Formula & Space group & Case & Method & Remark & Result \\
\hline
ZnIr2Sn2 & P-3m1 & (10-11) surface, 12.4 Å film & LDA & doubtful: it includes the strain energy of another functional's geometry & surface energy 1.32 J/m² \\
InGa$_6$AlP$_8$ & P1 & neutral P monovacancy (V$_{\mathrm{P}}$) (site 4 of 8), supercell size: 32 atoms, reference: pure elements & LDA & doubtful: it includes the strain energy of another functional's geometry & formation energy 2.53 eV \\
CoOsF$_6$(11-20) slab & R-3 & 13.0 Å thick & vdW-DF2 & doubtful & magnetic moment 0.33 μB per atom \\
Ba5Sr4Ca4 & P-1 & La substituting for Sr, 1 in 8 & HSE & - & density of states within about 0.4 eV of the Fermi level 1.168 states/eV per atom \\
Ba2Ag5BiS6 & C2/m & As substituting for S (next to 3 Ag, 2 Ba and 1 Bi), 8.33% As & MS0 & doubtful & net spin moment of the cell 0.332 μB; largest spin moment on one atom 0.077 μB \\
Zr$_3$Zn$_4$In$_2$(010) slab & C2/m & 4.4 Å thick & r²SCAN & - & work function 4.31 eV \\
TaRh$_2$(100) slab & Cmmm & 3.9 Å thick & LDA & - & density of states within about 0.2 eV of the Fermi level 0.861 states/eV per atom \\
Zr$_4$SnSe$_{10}$ & - & Sc dopant on a Zr site (Sc$_{\mathrm{Zr}}$) (site 1 of 2) in a sheet, 6.25% Sc substitution & HSE & doubtful: the k-mesh, or the interpolation on it, may be too coarse & work function 6.21 eV \\
BaMgAu$_2$Zn(100) slab & I-4m2 & 6.5 Å thick & LDA & doubtful: it includes the strain energy of another functional's geometry & surface energy 1.11 J/m² \\
NiC$_4$N$_2$H$_8$O$_4$ & C2/m & free-standing 2D crystal, layer count 1 & rVV10 & - & cleavage energy 0.55 J/m² \\
La$_2$Pd$_2$Sn & - & (100)-oriented slab, film thickness ~12 Å, plane indexed on the ordered lattice, Y replacing the outermost La atoms & GGA-PBEsol & - & density of states within about 0.2 eV of the Fermi level 0.513 states/eV per atom \\
HfAuN & - & (010)-oriented slab, film thickness ~10 Å, plane indexed on the ordered lattice, Ag replacing the outermost Au atoms & HISS & - & calculated band gap 0.00 eV \\
TiCoAl$_2$ & R3m & - & MACE-MPA-0 (machine-learned potential) & - & elastic constant C44 35.35 GPa; Poisson's ratio (Hill average) 0.420; longitudinal speed of sound in a polycrystal 5.396 km/s; transverse speed of sound in a polycrystal 2.002 km/s; elastic Debye temperature 277.7 K \\
Ti$_3$Ir$_2$NiGa$_3$ & P-62m & - & r²SCAN & - & lattice constant a 7.102 Å; lattice constant c 2.995 Å; density 10.10 g/cm³; mean distance to the nearest neighbour 2.553 Å; shortest distance between two atoms 2.431 Å \\
Ta$_2$Nb$_5$N$_7$ & P-6m2 & - & r²SCAN & - & lattice constant a 2.948 Å; lattice constant c 20.16 Å \\
Cr$_2$CoGaO$_6$ & R3 & - & WC & doubtful: it includes the strain energy of another functional's geometry & formation energy -1.89 eV per atom \\